DFT results

ZnCu [P6_3/mmc, hexagonal]
functional: DFT (LDA)
density of states within about 0.2 eV of the Fermi level: 0.298 states/eV per atom

ordered Zr0.5Hf0.5C [P4/mmm, tetragonal]
functional: DFT-PBEsol
density of states within about 0.2 eV of the Fermi level: 0.141 states/eV per atom
shear modulus (Hill average): 180.1 GPa
Young's modulus (Hill average): 434.1 GPa
elastic constant C11: 477.9 GPa
elastic constant C12: 151.8 GPa
elastic constant C13: 106.4 GPa